Calculated properties

[DSH+SOC] monoclinic Ba4Y3LuO10 (space group Cm), biaxial ε∥ = -3%, (010) plane: calculated Eg^dir = 5.382 eV